1. clean Cu(111), H2 adsorbed on a full inhibitor layer of 1,3-dimethylimidazol-2-ylidene (bound by IMe → C5H7N2* + ½ H2; 3.4 per nm²), 1.48 nm² cell: transition-state theory on r2SCAN+rVV10 (remark: this method missed its lab check on layers' densities and losses) log₁₀ of the Arrhenius prefactor for desorption of the intact molecule, in s⁻¹, at 250 °C 12.3, log10(k_des/s⁻¹) for molecular desorption at 150 °C 12.7, log10(k_des/s⁻¹) for molecular desorption at 250 °C 12.6, log10(k_des/s⁻¹) for molecular desorption at 350 °C 12.6, log10(k_des/s⁻¹) for molecular desorption at 450 °C 12.5
2. Si(100)-(2×1), with one H on each dimer atom, carrying the product of Mo(MeCp)(CO)2(NO) → Mo(MeCp)(CO)(NO)* + CO, H2 adsorbed, 1.18 nm² cell: transition-state theory on r2SCAN+rVV10 (remark: not checked against measurements) log₁₀ of the Arrhenius prefactor for desorption of the intact molecule, in s⁻¹, at 250 °C 11.9, log10(k_des/s⁻¹) for molecular desorption at 150 °C 12.2, log10(k_des/s⁻¹) for molecular desorption at 250 °C 12.2, log10(k_des/s⁻¹) for molecular desorption at 350 °C 12.1, log10(k_des/s⁻¹) for molecular desorption at 450 °C 12.0
3. bare TiN(100), MoCl5 adsorbed on a full inhibitor layer of diethyl sulfide (bound by Et2S → C2H5S* + C2H5*; 2.2 per nm²), less one molecule per cell,, 1.78 nm² cell: transition-state theory on r2SCAN+rVV10 (remark: not checked against measurements; its electronic state is in doubt; with estimated vibrations) log₁₀ of the Arrhenius prefactor for desorption of the intact molecule, in s⁻¹, at 400 °C 19.3
4. clean W(110), tricarbonyl(cycloheptatriene)molybdenum adsorbed on a full inhibitor layer of 3-hexyne (bound by hexyne → C6H9* + ½ H2; 3.4 per nm²), less one molecule per cell,, 1.48 nm² cell: transition-state theory on r2SCAN+rVV10 (remark: not checked against measurements; it binds more strongly between the inhibitors; with estimated vibrations) log₁₀ of the Arrhenius prefactor for desorption of the intact molecule, in s⁻¹, at 250 °C 21.6, log10(k_des/s⁻¹) for molecular desorption at 150 °C 9.4, log10(k_des/s⁻¹) for molecular desorption at 250 °C 11.8
5. hydroxylated monoclinic ZrO2(-111), with 4.5 bridging OH per nm², carrying the product of O-H* + RuCpEt(CO)2 → O-RuEt(CO)2* + CpH, H2 adsorbed, 1.33 nm² cell: transition-state theory on r2SCAN+rVV10 (remark: not checked against measurements; the reference surface relaxed to a lower form) log₁₀ of the Arrhenius prefactor for desorption of the intact molecule, in s⁻¹, at 250 °C 12.6, log10(k_des/s⁻¹) for molecular desorption at 150 °C 12.7, log10(k_des/s⁻¹) for molecular desorption at 250 °C 12.7, log10(k_des/s⁻¹) for molecular desorption at 350 °C 12.6, log10(k_des/s⁻¹) for molecular desorption at 450 °C 12.6
6. amorphous TiO₂ surface with an OH density of 4.1 nm⁻², HfCl4 adsorbed on a full inhibitor layer of trimethoxy(propyl)silane (bound by Si(nPr)(OMe)3 + H* → SiC5H13O2* + CH4O; 2.0 per nm²), 1.46 nm² cell: transition-state theory on r2SCAN+rVV10 (remark: not checked against measurements; it binds more strongly between the inhibitors; one patch of a glass that a learned potential made; with estimated vibrations) log₁₀ of the Arrhenius prefactor for desorption of the intact molecule, in s⁻¹, at 250 °C 17.8, log10(k_des/s⁻¹) for molecular desorption at 150 °C -0.1, log10(k_des/s⁻¹) for molecular desorption at 250 °C 3.4, log10(k_des/s⁻¹) for molecular desorption at 350 °C 5.7